DFT results

HSE06 hybrid DFT run on rhombohedral Zr2PdAl3 (R-3m), -1.5% axial strain in the [1-100] direction finished: average DOS within approximately ±0.2 eV of the Fermi level = 0.603 states/eV per atom, E_strain = 2.912 meV atom⁻¹, σ_uniaxial (tensile > 0) = -3.451 GPa
optB86b-vdW run on tetragonal YZr2Ni2 (I4/mmm) finished: average DOS within approximately ±0.2 eV of the Fermi level = 0.894 states/eV per atom
DFT (PBEsol) run on HfTi4Mn (C2/m) finished: average DOS within approximately ±0.2 eV of the Fermi level = 0.850 states/eV per atom, Voigt–Reuss–Hill shear modulus = 61.92 GPa, aggregate Young's modulus Y (VRH) = 160.8 GPa, Poisson's ratio (Voigt–Reuss–Hill average) = 0.298, longitudinal wave speed cL in a polycrystal = 5.429 km s⁻¹, polycrystalline transverse sound velocity = 2.912 km s⁻¹
HSE06 hybrid DFT run on tetragonal CaAgGa2Ge (I4mm) (remark: doubtful: the k-mesh, or the interpolation on it, may be too coarse) finished: average DOS within approximately ±0.2 eV of the Fermi level = 0.204 states/eV per atom
DFT-LDA run on ScRuGa (P-62m) finished: average DOS within approximately ±0.2 eV of the Fermi level = 0.580 states/eV per atom
HSE06 hybrid DFT run on rhombohedral Mo2Cr3Fe (R-3m), at 12 GPa finished: average DOS within approximately ±0.2 eV of the Fermi level = 0.695 states/eV per atom
HSE06 hybrid DFT run on orthorhombic Ge2Sn5Si (Cmm2), +3% biaxial strain parallel to (001), zero out-of-plane strain finished: average DOS within approximately ±0.2 eV of the Fermi level = 0.050 states/eV per atom, E_strain = 19.41 meV atom⁻¹, mean in-plane stress (negative in compression) = 3.058 GPa
r²SCAN+rVV10 run on MoSi2-type Au2Al (I4/mmm) finished: average DOS within approximately ±0.2 eV of the Fermi level = 0.222 states/eV per atom, mean Fermi velocity ⟨vF⟩ = 12.29 10⁵ m/s
HISS run on SrAgZnGa (R3m) finished: average DOS within approximately ±0.2 eV of the Fermi level = 0.399 states/eV per atom, mean Fermi velocity ⟨vF⟩ = 6.764 10⁵ m/s
BLYP run on rhombohedral Pt2NiAl3 (R3m) finished: average DOS within approximately ±0.2 eV of the Fermi level = 0.465 states/eV per atom
HSE06 hybrid DFT run on tetragonal Hf3Fe2Ni (P4/mmm), +2% axial strain in the [100] direction finished: average DOS within approximately ±0.2 eV of the Fermi level = 0.593 states/eV per atom, E_strain = 4.022 meV atom⁻¹, σ_uniaxial (tensile > 0) = 4.255 GPa
r2SCAN meta-GGA run on rhombohedral Sn5SSe2Te2 (R3m), in the unit cell of Ge5SSe2Te2 finished: average DOS within approximately ±0.2 eV of the Fermi level = 0.140 states/eV per atom
OFR2 run on cubic Nb3Ru (Fm-3m), at 5 GPa finished: average DOS within approximately ±0.2 eV of the Fermi level = 0.550 states/eV per atom, mean Fermi velocity ⟨vF⟩ = 5.522 10⁵ m/s
rSCAN run on hexagonal Mg2Ge (P-62m) finished: average DOS within approximately ±0.2 eV of the Fermi level = 0.190 states/eV per atom
DFT-LDA run on rhombohedral GeP (R3m), in the unit cell of SiP finished: average DOS within approximately ±0.2 eV of the Fermi level = 0.052 states/eV per atom
v2-sregTM run on moncheite (PtTe2) finished: average DOS within approximately ±0.2 eV of the Fermi level = 0.402 states/eV per atom, mean Fermi velocity ⟨vF⟩ = 4.939 10⁵ m/s
HSE06 hybrid DFT run on V5Zn (Cmmm) finished: average DOS within approximately ±0.2 eV of the Fermi level = 0.592 states/eV per atom
mBEEF run on orthorhombic NiGe, +1.6% biaxial strain parallel to (010), zero out-of-plane strain finished: average DOS within approximately ±0.2 eV of the Fermi level = 0.323 states/eV per atom
HSE06 hybrid DFT run on trigonal TiSTe (P-3m1) finished: average DOS within approximately ±0.2 eV of the Fermi level = 0.362 states/eV per atom
HSEsol run on orthorhombic AlZrZn2 (Amm2) finished: average DOS within approximately ±0.2 eV of the Fermi level = 0.440 states/eV per atom, mean Fermi velocity ⟨vF⟩ = 5.291 10⁵ m/s
DFT (PBEsol) run on Sc2CuGa3 (P3m1) finished: average DOS within approximately ±0.2 eV of the Fermi level = 0.250 states/eV per atom, Voigt–Reuss–Hill shear modulus = 68.25 GPa, aggregate Young's modulus Y (VRH) = 165.4 GPa, C11 = 196.0 GPa, C12 = 73.52 GPa, C13 = 47.37 GPa
DFT (PBEsol) run on In2B2P3Sb (R3m) finished: average DOS within approximately ±0.2 eV of the Fermi level = 0.037 states/eV per atom, Voigt–Reuss–Hill shear modulus = 43.05 GPa, aggregate Young's modulus Y (VRH) = 110.1 GPa, C11 = 131.9 GPa, C12 = 50.65 GPa, C13 = 45.50 GPa
rSCAN run on cubic Pb7Si (P-43m) finished: average DOS within approximately ±0.2 eV of the Fermi level = 0.249 states/eV per atom
PBEsol+SOC run on orthorhombic MgCd3O4 (Pmmm) finished: average DOS within approximately ±0.2 eV of the Fermi level = 0.089 states/eV per atom